PBEsol predicts that rhombohedral CdY2SiO6 [R-3] (cell parameters taken from CdLa2SiO6) (remark: without LO-TO splitting) has a highest-frequency Γ mode without LO–TO splitting of 671 cm⁻¹.
HSE06 gives cubic Ni3PdIn8 [Pm-3m] a maximum zone-centre vibrational frequency of the computational cell of 187.0 cm⁻¹ and an enthalpy of mixing ΔH_mix from the Fm-3m end members PdIn2 and NiIn2 of 3.829 meV atom⁻¹.
r2SCAN gives orthorhombic LuAgOS [Cmme] (remark: doubtful) a hole effective mass (harmonic mean over directions) of 0.690 m_0.
PET-OMat-S (machine-learned potential) gives monoclinic HgZn2Se3 [C2] (remark: without LO-TO splitting) a highest-frequency Γ mode without LO–TO splitting of 222 cm⁻¹.
MACE-MPA-0 (machine-learned potential) gives tetragonal BaPd2P4 [I4/mmm] a V/N of 20.7 A^3/atom.
PBEsol gives hexagonal LuZr3 [P-6m2] a ρλ figure of merit for basal-plane transport of 15.62 10⁻¹⁶ Ω m², a Poisson's ratio (Voigt–Reuss–Hill average) of 0.283, a polycrystalline P-wave velocity of 4.187 km s⁻¹, a S-wave velocity of the polycrystalline material of 2.304 km s⁻¹ and a θ_D from elastic constants of 267.2 K.
N12 gives Sc6Co3NiZn2 [I4mm] a formation energy of -0.36 eV per atom.
LDA predicts that trigonal Bi2STeCl2 [P3m1] (uniaxial strain ∥ [0001]: +2%) has a V/N of 28.9 A^3/atom.
HSE06 predicts that TiV5 [P-3m1] has a calculated E_gap of 0.00 eV.
r2SCAN gives monoclinic GeSi5 [C2/m] a formation energy of 0.01 eV per atom.
r2SCAN gives AgCd2InO4 [I-42m] a formation energy of -1.08 eV per atom.
LDA gives monoclinic ordered CrSe1.5S0.5 [Cm] a maximum local spin moment of 0.000 μ_B.
r2SCAN gives Pb2TiNbO6 [P4/mmm] (-1% biaxial strain in the (001) plane) (remark: without LO-TO splitting) a highest-frequency Γ mode without LO–TO splitting of 597 cm⁻¹.
r2SCAN gives orthorhombic B5N3PAs [Imm2] (under 4 GPa) (remark: without LO-TO splitting) a highest-frequency Γ mode without LO–TO splitting of 1052 cm⁻¹.
MS2 predicts that GeCu [P63/mmc] has a V/N of 15.0 A^3/atom.
PBEsol gives Mn5Pt [Cmmm] (remark: doubtful) a DOS within ~0.2 eV of E_F of 0.911 states/eV per atom, an electron spin polarization in an energy window around E_F of 11.40 %, a Voigt–Reuss–Hill shear modulus of 134.0 GPa, a VRH-averaged elastic modulus E of 322.8 GPa, a maximum local spin moment of 2.228 μ_B and a Poisson's ratio (Voigt–Reuss–Hill average) of 0.205.